Computed values

| formula | space group | case | theory | remark | result |
|---|---|---|---|---|---|
| La4SbTe7 | No. 115 | neutral Te vacancy (site 5 of 5), 24-atom supercell, referenced to the pure elements | WC | doubtful: it includes the strain energy of another functional's geometry | formation energy 3.60 eV |
| Sc4FeAl3 | P4/mmm | - | r²SCAN | - | lattice constant a 3.247 Å; lattice constant c 13.80 Å; density 3.614 g/cm³; mean distance to the nearest neighbour 2.847 Å; mean distance from Fe to its 8 nearest neighbours 2.717 Å |
| Cu5Pt7 | No. 99 | substitutional Ag on the Cu site (site 3 of 5), Ag doping level: 20% | WC | - | density of states within about 0.4 eV of the Fermi level 0.975 states/eV per atom |
| AsNSr2Zn (010) surface | No. 11 | 4.0-Å-thick slab | GGA-PBEsol | - | ionization energy 3.08 eV |